Crystal & Symmetry & Functional & Remark & Result \\
\hline
Cu₂AsO₄ & #62 & r2SCAN+U & - & decomposition energy ΔE_d (compound minus competing phases) 37 meV atom⁻¹ \\
Cs₄BeBi₂ & #166 & r2SCAN+rVV10 & with spin-orbit coupling & decomposition energy ΔE_d (compound minus competing phases) 53 meV atom⁻¹ \\
GeSiTe3 & C2 & HSE06 & - & decomposition energy ΔE_d (compound minus competing phases) 13 meV atom⁻¹ \\
ScCuAl₄ & #123 & r2SCAN & - & decomposition energy ΔE_d (compound minus competing phases) 25 meV atom⁻¹; cohesive energy of the solid 4.10 eV atom⁻¹ \\
K₃TaSeS₃ & #161 & r2SCAN+rVV10 & - & decomposition energy ΔE_d (compound minus competing phases) 11 meV atom⁻¹ \\
K₂HgSiO₄ & #82 & r2SCAN & with spin-orbit coupling & decomposition energy ΔE_d (compound minus competing phases) 41 meV atom⁻¹ \\
RbCu₃Se₂ & #12 & r2SCAN+rVV10 & - & decomposition energy ΔE_d (compound minus competing phases) 30 meV atom⁻¹ \\
Bi₂O₂S (bismuth oxysulfide) & #58 & HSE06 & with spin-orbit coupling & decomposition energy ΔE_d (compound minus competing phases) 70 meV atom⁻¹ \\
NaGeSi2As3 & P63 & r2SCAN & - & decomposition energy ΔE_d (compound minus competing phases) 198 meV atom⁻¹ \\
Ti₃TcZn & #107 & r2SCAN & - & decomposition energy ΔE_d (compound minus competing phases) 20 meV atom⁻¹; DOS at the Fermi level 0.89 per eV per atom \\
YMg₉ & #166 & r2SCAN & - & decomposition energy ΔE_d (compound minus competing phases) 70 meV atom⁻¹; cohesive energy of the solid 1.92 eV atom⁻¹; DOS at the Fermi level 0.52 per eV per atom \\
K₂NaTlZn₆O₈ & #1 & r2SCAN & with spin-orbit coupling & decomposition energy ΔE_d (compound minus competing phases) 54 meV atom⁻¹ \\
MgGe₂B₁₂ & #62 & r2SCAN+rVV10 & - & decomposition energy ΔE_d (compound minus competing phases) 0 meV atom⁻¹ \\
LaBiO₂Te & #63 & r2SCAN & with spin-orbit coupling & decomposition energy ΔE_d (compound minus competing phases) 76 meV atom⁻¹ \\
LiGaAs & #164 & r2SCAN & - & decomposition energy ΔE_d (compound minus competing phases) 43 meV atom⁻¹ \\
FeAu₂RhO₄ & #166 & r2SCAN+U & with spin-orbit coupling & decomposition energy ΔE_d (compound minus competing phases) 48 meV atom⁻¹ \\
HgMo₃S₆ & #182 & r2SCAN+rVV10 & with spin-orbit coupling & decomposition energy ΔE_d (compound minus competing phases) 82 meV atom⁻¹ \\
Li₂La₂Pr₄Ga & #139 & r2SCAN & - & decomposition energy ΔE_d (compound minus competing phases) 48 meV atom⁻¹; DOS at the Fermi level 0.67 per eV per atom \\
Li₃Ag₄Fe₂Cr₃O₁₆ & #8 & r2SCAN+U & - & decomposition energy ΔE_d (compound minus competing phases) 81 meV atom⁻¹ \\
Fe2NiPd & P4/mmm & r2SCAN & - & decomposition energy ΔE_d (compound minus competing phases) 29 meV atom⁻¹; DOS at the Fermi level 0.61 per eV per atom \\
Ga₂BiSb₂ & #156 & r2SCAN & with spin-orbit coupling & decomposition energy ΔE_d (compound minus competing phases) 31 meV atom⁻¹ \\
Cu₂Ta₄O₁₁ & #15 & r2SCAN+U & - & decomposition energy ΔE_d (compound minus competing phases) 24 meV atom⁻¹ \\
Na₄SnP₆O₁₈ & #1 & r2SCAN+rVV10 & - & decomposition energy ΔE_d (compound minus competing phases) 26 meV atom⁻¹ \\
Au₃TaTe₄ & #215 & r2SCAN+rVV10 & - & decomposition energy ΔE_d (compound minus competing phases) 8 meV atom⁻¹ \\